First-principles data

According to DFT-r2SCAN, Ti-for-Al substitution at the CSL interface of NiAl(110) and WC-type TaN(0001) (Ta-terminated) (solute at the most open of the Al sites, 1.51 nm² of interface per solute, matching 13:20 surface unit cells, rotated 16.1°, TaN at 1.5% and -0.6% strain) (remark: not checked against measurements; an idealized interface, with no sites tried inside the TaN) has an E_seg relative to a substitutional site in bulk NiAl (negative if bound) of -0.03 eV.
At the rev-vdW-DF2 level, the reaction Ru(CH2CHCHCH2)(CO)3* → Ru(CH2CHCHCH2)(CO)2* + CO* on Ru(0001) precovered with 7.5 NH per nm² (1.59 nm² cell) (remark: this method missed its lab check on clean surfaces' barriers; a ligand is bound by another atom than usual; the layer has a lower arrangement that the search missed) shows an activation energy from the adsorbed reactant of 0.17 eV.
According to RPBE ΔSCF on r2SCAN+rVV10 geometries, a Cl atom (bonded to Ti of the surface; Cl-surface Ti 2.31 Å; one of 2 alike) of reacted GeCl4 (split into Ge (on Si) and 4 × Cl (on Ti)) on clean C54-TiSi2(001) (θ = 0.64 nm⁻²) (remark: its lab check passed, but had no case like this; the thin slab distorts; the surface is metastable, as it has a lower form; other products may be lower) has a BE(Cl 2p3/2) relative to the Fermi edge with single-line experimental calibration of 198.30 eV.
According to rev-vdW-DF2, the reaction Ni(tmeda)Cl* + Al(C2H5)3Cl* → Ni(tmeda)(C2H5)Cl* + Al(C2H5)2Cl* on Al-terminated Ni2Al3(10-11) (tmeda: tetramethylethylenediamine) (remark: this method puts whole depositions too far uphill; a bond is so stretched that an adsorbate may be little more than its pieces; a pose with a barely broken bond is lower) has a reaction energy E_rxn, non-interacting separate adsorbates of 0.97 eV.
At the r2SCAN-D4//ωB97X-D3(BJ) level, the gas-phase dissociative electron attachment e⁻ + SeMe(OtBu) → SeMe⁻ + OtBu (remark: not checked against measurements) shows a minimum energy thermochemically required for the reaction at 0 K of 0.48 eV.
According to r2SCAN with semicore states, a Zn atom (bonded to 4 O at 1.97 to 2.06 Å) in a-In–Ga–Zn–O with cation ratio In:Ga:Zn = 4:1:1 (defect-free, melt-quenched sample 6) (remark: such values missed their lab check; a learned potential made the glass) has a ⁶⁷Zn C_Q of 17.6 MHz.
At the HSE06 ΔSCF on r2SCAN+rVV10 geometries level, a C atom (in C7H18NSi, which has no bond to the surface; bonded to 3 H and Si; C-Si 1.85 Å; one of 2 alike) of reacted trimethyl(pyrrolidino)silane (turned into C7H18NSi (with H from the slab, with no bond to the surface)) on (001)-oriented anatase TiO2 after surface hydroxylation (4.7 × 10¹⁴ terminal OH groups/cm²) (θ = 0.78 nm⁻²) (remark: its lab check passed, but had no case like this; the real surface's full reconstruction is left out; other products may be lower) shows a C 1s binding energy (referenced to the vacuum level of the adsorbate-free surface, calibrated to one measured line) of 290.41 eV.
According to PBEsol + harmonic transition-state theory on rescaled r2SCAN geometries and vibrations, Cl(i) migration in TiAl (P4/mmm, no. 123) (along [001], the fastest diffusion direction, p(HCl) = p(H2) = 1 bar, assuming a dilute solution and no compound formation) (remark: not checked against measurements; run without spin, though r2SCAN would give the crystal moments) has a log₁₀ of the permeability Φ (atoms m⁻¹ s⁻¹) at 100 °C of -39.6, a log₁₀ of the permeability Φ (atoms m⁻¹ s⁻¹) at 400 °C of -14.0 and a log₁₀ of the permeability Φ (atoms m⁻¹ s⁻¹) at 800 °C of -2.1.
At the r2SCAN+rVV10 level, the reaction AlMe3 → AlMe2* + Me* (dissociative adsorption) on O-precovered W(110) (0.5 ML, 3-fold hollows, 2×1 overlayer) (1.13 nm² supercell) (remark: not checked against measurements; a more strongly bound state lies off this path) shows an adsorption energy before reaction (negative if bound) of -1.14 eV.
According to rev-vdW-DF2, Ir(CH2CHCH2)3 adsorbed on Ir(211) precovered with 7.7 NH per nm² (1.82 nm² cell) (remark: this method missed its lab check on clean surfaces) has an adsorption energy (negative values indicate binding) of -1.86 eV and an E_ads − E_ads(clean surface), positive if weaker of 3.66 eV.
According to r2SCAN with semicore states, an O atom (bonded to 2 Ga and 1 Zn at 1.82 to 1.95 Å) in amorphous In-Ga-Zn oxide (In:Ga:Zn = 1:4:1) (defect-free, quenched sample 4) (remark: such values missed their lab check; a learned potential made the glass) has a ¹⁷O quadrupolar coupling constant C_Q of 4.73 MHz.
According to B2GP-PLYP-D3(BJ)//ωB97X-D3(BJ), the gas-phase dissociative ionization e⁻ + CoCp(CO)(SMe2) → CoCp(CO) + Me2S⁺ + 2 e⁻ (remark: not checked against measurements; the double hybrid and the other functionals disagree; a ground state's spin is unsure) has a minimum energy thermochemically required for the reaction at 0 K of 10.18 eV.
According to PBEsol ΔSCF on r2SCAN+rVV10 geometries, an N atom (bonded to 2 C and Ta) of intact adsorbed Ta(NtBu)(NEt2)3 on pristine p(2×2)-reconstructed Si(100) with buckled dimers (θ = 0.42 nm⁻²) (remark: its lab check passed, but had no case like this; at best metastable, as a reacted form is lower) has a N 1s binding energy (referenced to the vacuum level of the adsorbate-free surface, calibrated to one measured line) of 403.49 eV.
According to r2SCAN+rVV10, Ta at the Mg position in MgZnSe2 (P-4m2, no. 115) (alloy with ordered site occupancies) has a minimum Ta–Se interatomic distance in charge state 0 of 2.56 Å, a displacement of Ta from the lattice site in charge state 0 of 0.06 Å, a minimum Ta–Se interatomic distance in charge state -1 of 2.53 Å and a displacement of Ta from the lattice site in charge state -1 of 0.39 Å.
At the RPBE//r2SCAN+rVV10 level, the reaction O-AlEt2* + OH → O-AlEt(OH)* + Et (ligand's substitution by a radical; following O-H* + AlEt3 → O-AlEt2* + C2H6; the grafted Al is bonded to one O and one OH of the surface) on α-cristobalite SiO2(101) with 4.9 single silanols per nm² (1.63 nm² cell) (remark: not checked against measurements) shows a ΔE_rxn from the separated reactants to the separated products of -2.63 eV, a best-site reaction energy including product desorption, from separated reactants to separated products (best of the sites found) of -2.77 eV, a reaction energy ΔE, separated reactants → adsorbed products (before desorption) of -2.48 eV and an energy of desorption of the gaseous product of -0.15 eV.
At the transition-state theory on r2SCAN+rVV10 with PBEsol's prefactor level, an individual Pd adatom at the Ti(0001) B-step with triangular microfacets (remark: this method missed its lab check on barriers; only a scale, as the barrier is under 3 kT) shows a hop frequency per pathway along the bottom of the step at 100 °C of 1.1e+11 s⁻¹, a hop frequency per pathway along the bottom of the step at 250 °C of 2.3e+11 s⁻¹ and a hop frequency per pathway along the bottom of the step at 400 °C of 3.4e+11 s⁻¹.
According to DFT-PBEsol, the band of the symmetric N-C stretch of CH3 bonded to N (one mode per cell) at the reacting site after the step SiMe3(NMe2) → SiMe3* + NMe2* on clean Cu(111) surface (0.9 nm² surface cell) (remark: the product may have lower forms) has a mean internuclear distance r of the bonds taking part in the stretch of 1.459 Å.
At the DD-RSH-CAM level, Pt at the Ce position in ceria (CeO2) (Fm-3m, no. 225) shows a minimum Pt–O interatomic distance in charge state +6 of 1.92 Å, a displacement of Pt from the lattice site in charge state +6 of 0.54 Å, a minimum Pt–O interatomic distance in charge state +2 of 1.94 Å, a displacement of Pt from the lattice site in charge state +2 of 0.25 Å, a minimum Pt–O interatomic distance in charge state 0 of 2.07 Å and a displacement of Pt from the lattice site in charge state 0 of 0.00 Å.
At the DFT-r2SCAN level, an O atom (bonded to 2 Ga and 1 Zn; 2.93 Å from the defect) at interstitial H (charge -1; as a hydroxyl; nearest metals Zn at 2.4 Å, Ga at 2.5 Å, Ga at 2.6 Å, Zn at 2.6 Å and Ga at 2.9 Å) in amorphous gallium zinc oxide with an atomic Ga:Zn ratio of 1:1 (remark: not checked against measurements; a learned potential made the glass; metals trap two of the electrons; without the cell's charged background, about 0.2 eV higher per unit of positive charge; with the core hole its sign may differ) shows an initial-state ΔBE(O 1s) vs. the O mean in the defect-free film of -0.03 eV and an initial-state O 1s core-level binding energy shift relative to the same atom in the defect-free structure of 0.18 eV.
At the harmonic transition-state theory on RPBE//rev-vdW-DF2 level, HI* dissociation to H* + I* on I-precovered (6.7 nm⁻²) Si-terminated Mo3Si(110) (supercell area of 1.35 nm²) (remark: any barrier to entering the layer is left out) shows a log10 of the reactive sticking probability at 300 °C, assuming no blocking by the layer of -10.4.
At the PBEsol (partly with r2SCAN force constants) + T-matrix and Boltzmann transport level, the Si interstitial in bixbyite In2O3 (N_defect = 1e20 cm^-3, charge state +4, free-carrier scattering omitted) (remark: the same calculation in r2SCAN missed its lab check on dopants that give free carriers; the defect's scattering is probably a little low) shows a lattice thermal conductivity (T = 300 K, boundary mean free path Λ_b = 20 nm) of 2.72 W/(m·K), a lattice thermal conductivity (T = 300 K, boundary mean free path Λ_b = 100 nm) of 3.89 W/(m·K) and a lattice thermal conductivity (T = 300 K, boundary mean free path Λ_b = 1000 nm) of 6.09 W/(m·K).
At the HSE06 on r2SCAN+rVV10 geometries level, polar orthorhombic ZrO2 (space group 29) with cation-site La at 12.5% and compensating O vacancies on 3.12% of the O sublattice (on a (001) polar-phase template at -2% epitaxial strain, in its own energetically favored orientation, one Zr28La4O62 quasirandom configuration) (remark: not checked against measurements; the best-oriented polar phase is strongly distorted) shows a calculated band gap E_g (counting any defect levels) of 5.22 eV.
At the harmonic transition-state theory on optB88-vdW//rev-vdW-DF2 level, the reaction SiFI* → SiF* + I* on Si-terminated HfSi(210) (axes b < c < a) (remark: the same calculation in rev-vdW-DF2 missed its lab check on barriers) shows a 200 °C forward rate constant, log10(k/s⁻¹) of 8.5, a 300 °C forward rate constant, log10(k/s⁻¹) of 9.3, a 400 °C forward rate constant, log10(k/s⁻¹) of 9.8 and a log₁₀(k_−1/s⁻¹), reverse step, per site with θ = 1 for each reacting adsorbate, T = 300 °C of 8.5.
At the HSE06-D3(BJ)//r2SCAN+rVV10 level, the etch step (*N)2(*NH)Si(OH) + HF(g) + H2O(g) → (*N)(*NH)SiF(OH) + *NH + H2O(g) (HF breaking the Si-N back bond (to *N), with H2O as the proton's relay) on β-Si3N4(0001) with 6.0 OH and 6.0 NH per nm² (1.50 nm² cell) (remark: r2SCAN+rVV10 missed its lab check on barriers; a higher saddle may lie on the way; the saddle covers only a later part of the step; the surface is metastable, as it has a lower form) shows an activation energy from the adsorbed state of 1.42 eV, a TS energy relative to isolated reactants of 0.25 eV and an overall activation energy (maximum energy rise from any state to any later state, desorption included) of 1.42 eV.
According to PBE0-D3(BJ)/SMD//B3LYP-D4, the aqueous-phase hydrolysis of the V-O linkage by water in the VO(OH)2-OVO(OH)2 cluster representing V2O5 (pure-water hydrolysis, 3 explicit water molecules added) (remark: this method missed its lab check; includes the metal's uptake of water; the metal may hold too few waters; forms with a further bridge, which can be much lower, were left out) has a complexation free energy at 25 °C (reactant complex minus separated reactants) of 20.8 kJ/mol and a G(TS) − ΣG(isolated reactants) for V–O bond cleavage at 25 °C of 56.1 kJ/mol.
According to DFT-r2SCAN, vacancy-assisted Cr migration in Ti2CN (I4_1/amd, no. 141) (atomically ordered alloy, impurity substituting for titanium and paired with a vacant titanium site) (remark: not checked against measurements; activation energies built on it missed their lab check) has a migration barrier in all three dimensions of 4.34 eV and an energy of the highest solute–vacancy exchange transition state above the lowest-energy solute–vacancy pair of 3.95 eV.
According to PBEsol on r2SCAN geometries, barium interstitial in amorphous Si2N2O (+2 charge state, Fermi level at the middle of the gap, averaged over supercells using the most stable site in each) (remark: not checked against measurements; a learned potential made the glass) has an insertion energy relative to bulk Ba of -1.65 eV and an insertion energy relative to an isolated Ba atom of -3.77 eV.
According to DFT-HSE06, a Mg–Zn defect pair (Mg(Al)–Zn(Al)) in alpha-Al2O3 (charge -1, spin 1/2, about C1 symmetry, nucleus: Mg with 6 O at 1.93 to 2.09 Å, part of the defect, 1.98 Å from the atom with the most spin) (remark: HSE06, which gave the structure, may spread the hole too far) has a spin density integrated over the atom's Voronoi cell of -0.001 electrons and an atomic s spin population ρ_s (PAW sphere) of -0.001 electrons.
According to HSE06//r2SCAN+rVV10, the removal of one surface atom as NH3(g) on AlN(0001), with NH2 on three in four of the top Al atoms and NH3 on the rest, after adsorbing 2.0 HF per nm² (1.00 nm² cell) (remark: not checked against measurements; an upper bound; the polar slab has an unscreened field) has an E_rem, lowest value among the sites found, any ligands sourced from the surface of 0.22 eV.
According to DFT-HSE06, Sr on B's site in zinc-blende BP (F-43m) (remark: not converged with the cell's size; unreliable, as a larger cell changes the relaxation energy greatly; not checked against measurements) has a reorganization energy for hole capture by the q = -1 defect of 0.17 eV and a mean phonon energy E_ph for capture of a hole by the -1 charge state of 53 meV.
According to optB88-vdW//rev-vdW-DF2, CCHCHCHCC* dissociation into CCHCHCHC* and C* on Rh(100) (remark: the same calculation in rev-vdW-DF2 missed its lab check) has an activation energy from the adsorbed reactant of 1.13 eV.
At the RPBE//rev-vdW-DF2 level, the reaction CO* → C* + O* on Ni-terminated δ-Ni2Si(100) (axes b < a < c) precovered with 5.7 CO per nm² (1.05 nm² cell) shows an activation energy from the adsorbed reactant of 2.54 eV, a reverse barrier referenced to the products adsorbed separately of 0.65 eV, a transition-state level on the energy profile, with the gas-phase reactant as zero of 1.48 eV and a coverage-induced shift of the transition-state energy from its clean-surface value, both relative to the gas phase of 0.25 eV.